Simulation summary

Compound, Symmetry, System, Theory, Remark, Result, lab value
Ca2N, R-3m, -, r2SCAN, -, density 2.18 g/cm³; energy above competing phases -77 meV/atom; states at Fermi level 0.27 per eV per atom, -
Sr10Au5Bi2Sb3, No. 139, -, r2SCAN+rVV10, -, computed band gap 0.7 eV, -
TiTaO4, No. 14, "double counting: following, bands: r2scan, kelvin: 600, wavelength: 5000", r2SCAN+DMFT at 600 K with no U on the anions, -, reflectance at 5000 nm by DMFT 19 %; absorption coefficient at 5000 nm by DMFT 0.0 per μm; photon energy at which an insulator's absorption reaches 5 per μm by DMFT 1.5 eV; solar absorptance of an insulator's 200 nm film by DMFT 59 %, -
Pb4Zr3TiO12, No. 4, -, HSE06, with spin-orbit coupling, energy above competing phases 58 meV/atom, -
PtSiS, No. 198, -, r2SCAN+D4, -, volume 16 Å³/atom, -
Cs2CdGeSe4, No. 15, -, r2SCAN+rVV10, -, density 4.70 g/cm³; energy above competing phases -3 meV/atom; cohesive energy 3.21 eV/atom, -
B6C, No. 12, -, r2SCAN, -, density 2.36 g/cm³; energy above competing phases 52 meV/atom; cohesive energy 6.44 eV/atom; states at Fermi level 0.05 per eV per atom, -
Ba2Pr3As4Br, No. 166, -, r2SCAN+rVV10, -, density 5.70 g/cm³; energy above competing phases 34 meV/atom, -
LaZnSiH, No. 156, -, HSE06, -, computed band gap 0.3 eV, -
Tb2BeGe2, No. 127, -, r2SCAN, -, shear modulus 46 GPa; Young's modulus 117 GPa, -
ilmenite-type CuVO3, R-3, "gap: G0W0, wavelength: 589, thickness: 30", r2SCAN+U with independent particles and G0W0's gap, -, spread of the onset of absorption between polarisations 0.09 eV; absorption coefficient at 589 nm 57.06 per μm; limiting solar efficiency of a film 30 nm thick 9.4 %; electronic permittivity by independent particles 22.36, -
Cu3TaTe4, P-43m, "temperature: 900, bands: hse06, carriers: electrons, doping: 19", "AMSET without the carriers' screening of phonons (r2SCAN's bands fitted to HSE06's, with spin-orbit coupling)", -, mobility of electrons at 900 K by AMSET 29 cm²/(V s); mobility of electrons at 900 K by AMSET along the second-best axis 29 cm²/(V s); share of polar phonons in the pure crystal's scattering of electrons at 900 K 74 %; rate at which polar phonons scatter electrons in the pure crystal at 900 K 30.6 per ps; mobility with 10¹⁹ electrons per cm³ at 900 K by AMSET 19 cm²/(V s); conductivity with 10¹⁹ electrons per cm³ at 900 K by AMSET 31 S/cm, -
CsGd2CuS4, No. 63, -, r2SCAN+rVV10, -, energy of formation -1.9 eV/atom, -
YCuAsO, P4/nmm, -, r2SCAN, -, bulk modulus 88 GPa, -
Mg2VO4, No. 141, -, r2SCAN+U, -, energy of formation -2.8 eV/atom, -
SrLaNiO4, I4mm, "wavelength: 555, thickness: 200", "r2SCAN, for the best-conducting or the mean polarisation", -, photon energy at which transitions between bands give an ε2 of 1 for the best-conducting or the mean polarisation 0.35 eV, -
IrO3, No. 167, (11-20) facet, r2SCAN, -, work function 6.8 eV, -
Na2MgMnF6, No. 33, -, "r2SCAN+U, with HSE06's ε∞", -, "highest vibration at Γ, with the longitudinal shift 552 cm⁻¹; polar coupling factor 1/ε∞ − 1/ε0 0.400", -
LiGaP2S6, No. 146, -, r2SCAN, -, density 2.64 g/cm³; energy above competing phases 5 meV/atom; cohesive energy 3.52 eV/atom, -
MgZn4InAlO8, No. 160, -, r2SCAN, or more, hole mass in the heaviest direction 50 mₑ, -
AlMoO3, R3c, temperature: 300, r2SCAN+U, without scattering by spins, lattice thermal conductivity in its best direction at 300 K by the Boltzmann equation in r2SCAN+U 14.95 W/(m K); mean lattice thermal conductivity with one isotope of each element at 300 K by the Boltzmann equation in r2SCAN+U 13.97 W/(m K); lattice thermal conductivity along a at 300 K by the Boltzmann equation in r2SCAN+U 12.94 W/(m K); lattice thermal conductivity along b at 300 K by the Boltzmann equation in r2SCAN+U 12.94 W/(m K); lattice thermal conductivity along c at 300 K by the Boltzmann equation in r2SCAN+U 14.95 W/(m K), -
MgIn3SnP5, P1, -, r2SCAN+rVV10, -, net moment 0.0 μB/atom, -
MoO3, No. 8, -, r2SCAN+rVV10, -, density 3.80 g/cm³; energy above competing phases 120 meV/atom; cohesive energy 5.61 eV/atom, "MoO3 (orthorhombic, Pnma): density 4.692 g/cm³; MoO3 (rhombic, Pnma): cohesive energy 5.5367 eV per atom (0 K)"
Cs2Rh2CuZnAs2S2, No. 115, -, r2SCAN, -, volume 23 Å³/atom, -